Formula  Space group  System  Functional  Remark  Result
Ga₄GeSb₂Te  No. 121  temperature: 300  Boltzmann equation in the hybrid HSE06+D3  -  average lattice thermal conductivity at 300 K from the Boltzmann transport equation (HSE06) 15.92 W/mK; lattice thermal conductivity along the least conductive direction at 300 K (BTE, HSE06) 14.89 W/mK; max-to-min anisotropy ratio of the phonon thermal conductivity at 300 K from HSE06 BTE calculations 1.10; average phonon broadening relative to mode frequency at 300 K from the BTE with the HSE06 hybrid functional 0.75 %; κC/(κP + κC) at 300 K (phonon BTE, HSE06) 0.77 %
chalcopyrite copper gallium telluride  -  temperature: 300, mass of: Ga, mass: 27.0  Boltzmann equation in r²SCAN, with Ga's mass set to 27  -  wave-like tunneling fraction of the lattice thermal conductivity at 300 K from the Boltzmann transport equation in r2SCAN with the mass of one element altered 1.22 %; four-phonon contribution to the total scattering rate of heat-carrying phonons at 300 K with one element's mass modified (BTE, r2SCAN) 15.5 %; phonon MFP at 50% κL accumulation at 300 K from the r2SCAN BTE with the atomic mass of one element modified 145.2 nm; κL along a at 300 K (BTE, r2SCAN, one element's mass modified) 11.06 W/mK; κL along b at 300 K (r2SCAN, phonon BTE, modified mass for one element) 11.06 W/mK; κL along c at 300 K (r2SCAN BTE, mass of one atomic species changed) 10.40 W/mK
Ge₂S₃  No. 62  -  TASK  -  theoretical offset of the lowest direct gap above the band gap from the TASK meta-GGA 0.10 eV
CoMgZn  No. 74  j: 1.5, double counting: fixed, bands: r2scan, kelvin: 600  r²SCAN+DMFT at 600 K with J = 1.5 eV and a fixed double counting, paramagnetic, with an assumed rate for phonons  -  ρ (paramagnetic, DMFT, T = 600 K) 70 μΩ·cm
InMoO₄  No. 65  -  r²SCAN+U  -  r2SCAN+U BTE phonon MFP at 50% thermal conductivity accumulation at 300 K 20.4 nm; four-phonon contribution to the total scattering rate of heat-carrying phonons at 300 K (BTE, r2SCAN+U) 9.1 %
lanthanum monogermanide (LaGe)  No. 63  -  PBEsol  -  magnetic moment per atom 0.00 μB per atom
CdInPS  No. 160  temperature: 300  PBEsol  -  largest principal value of the PBEsol BTE lattice thermal conductivity tensor at 300 K 18.25 W/mK; average κL at 300 K without isotope scattering (PBEsol, phonon BTE) 18.44 W/mK; relative contribution of four-phonon processes to the scattering of heat-carrying modes at 300 K, from the Boltzmann transport equation with the PBEsol functional 27.2 %; Λ50 (PBEsol phonon BTE, 300 K) 235.1 nm; a-axis lattice thermal conductivity at 300 K (BTE, PBEsol) 18.25 W/mK; κL along b at 300 K (BTE, PBEsol) 18.25 W/mK
Pd2SnAs  P21/c  -  r2SCAN  -  ρ 9.17 g/cm³; E_hull (compound itself excluded from the hull) 47 meV/atom; cohesion energy 3.99 eV per atom; electronic density of states at the Fermi level N(EF) 0.39 per eV per atom
InPt₂Sb  No. 187  -  r²SCAN+rVV10  -  ωp,mid/ωp,max (principal values) 1; solar absorptance of a flat surface 38 %; daylight transmittance at a film thickness of 200 nm 0.00 %; plasmonic figure of merit −ε′/ε″ at 555 nm 0.19; 555 nm reflectivity 54 %; reflectance contrast between polarisations at 555 nm 27 points
Fe₆Sn₂₃  No. 225  -  r2SCAN  -  magnetic moment per atom 0.00 μB per atom
ScGaO3  C2/m  temperature: 300  HSE06  -  largest eigenvalue of the κl tensor at 300 K (HSE06 + BTE) 33.10 W/mK; direction-averaged LTC in the isotopically pure limit at 300 K (phonon BTE at the HSE06 level) 22.69 W/mK; fraction of the scattering of heat-carrying phonons arising from four-phonon (4ph) processes in an HSE06 Boltzmann transport calculation at 300 K 3.5 %; Λ at κ_cum/κL = 0.5 (HSE06 phonon BTE, 300 K) 69.3 nm; 300 K lattice thermal conductivity (LTC) along a from the Peierls–Boltzmann equation using HSE06 15.56 W/mK; lattice contribution to the thermal conductivity along b at 300 K (Boltzmann transport, HSE06 hybrid functional) 33.10 W/mK
potassium heptafluoroprotactinate(V) (K₂PaF₇)  No. 15  -  r2SCAN  -  ρ 4.81 g/cm³; E_hull (compound itself excluded from the hull) -9 meV/atom; cohesion energy 5.19 eV per atom
BaAgZn  P-6m2  -  r2SCAN  -  V/N 29.0 Å³ per atom
In₄K₁₄O₁₃  No. 14  -  r²SCAN+rVV10  -  formation energy -1.57 eV per atom
Sr3Ag2O6  I4/mmm  -  HSE06  -  theoretical E_gap 0.00 eV
MnZn₈  No. 139  (411) slab  r2SCAN  perhaps lowered by a distortion  E_surf 0.84 J/m²
CdZn4O5  I-4m2  -  HSE06  -  magnetic moment per atom 0.00 μB per atom
KNiO₄Sb  No. 5  -  r²SCAN+U with the gap of HSE06, with independent particles  -  imaginary refractive index k of the film at 193 nm 0.51; n (film, λ = 193 nm) 2.04
2H-silver aluminum oxide  -  -  HSE06, of the electrons alone, at long wavelengths  -  optical anisotropy Δn 0.102; refractive index n 2.205
AsCrLaO₆  No. 9  -  r²SCAN+U  -  r2SCAN+U BTE phonon MFP at 50% thermal conductivity accumulation at 300 K 17.3 nm; four-phonon contribution to the total scattering rate of heat-carrying phonons at 300 K (BTE, r2SCAN+U) 4.7 %
zirconium ditelluride (ZrTe₂)  No. 164  -  vdW-DF3-opt2  -  V/N 29.5 Å³ per atom
CuTi₂  No. 139  -  r2SCAN  -  magnetic moment per atom 0.00 μB per atom
AsCa₄Cl₅  No. 12  -  r²SCANh, of the electrons alone, at long wavelengths  -  optical anisotropy Δn 0.141; refractive index n 1.809
niobium sesquioxide (Nb₂O₃)  No. 15  -  r²SCANh  -  V/N 11.2 Å³ per atom